Computed values

At the r2SCAN level, an ordered alloy with Be on 1 of 8 Al sites in AlN [P63mc] (wurtzite structure, neutral Al7BeN8 cell of symmetry P3m1, in tension along [0001], other stresses relaxed) shows a minimum Be–N distance at maximum stress among atoms that are neighbors in the unstrained crystal of 1.84 Å, a maximum Be–N bond length at peak stress (bonds as defined in the unstrained crystal) of 2.06 Å, a minimum Al–N distance at maximum stress among atoms that are neighbors in the unstrained crystal of 1.88 Å and a maximum Al–N bond length at peak stress (bonds as defined in the unstrained crystal) of 2.01 Å.